Simulation summary

With DD-PBE0, we obtain for oxygen vacancy (V_O) in amorphous indium tungsten zinc oxide with In:W:Zn = 3:1:2 (site mean) (remark: a learned potential made the glass; not checked against measurements; in r2SCAN it would probably ionise first at most sites; a larger cell would probably lower r2SCAN's barrier at some sites) a lowest single-hop vacancy migration barrier, charge 0 of 1.20 eV.
Calculations on interstitial fluorine in low-density amorphous InGaZnO4 (4.75 g/cm³) (site mean) with HSE06 (relaxed in HSE06) (remark: a learned potential made the glass; not checked against measurements; a lower hop is often missed; one hop doesn't show how mobile it is) yield a lowest F hopping barrier, q = -1 of 0.84 eV.
With DD-PBE0, we obtain for hydrogen interstitial defect in a-In-Si-O, In/Si = 5/1 (site mean) (remark: a learned potential made the glass; not checked against measurements) a minimum activation energy for a single proton jump to another O, charge state +1 of 0.71 eV.